DFT results

- cubic titanium tetrabromide: optB88-vdW//rev-vdW-DF2 (remark: not checked against measurements) harmonic enthalpy of formation at 298 K (from solid Ti and Br2 gas at 1 bar) -1.511 eV/atom
- gas-phase reaction e + SiCl(NCO) → Si(NCO) + Cl⁺ + 2e: ωB97M-V//ωB97X-D3(BJ) (remark: not checked against measurements) thermochemical threshold energy at 0 K 17.52 eV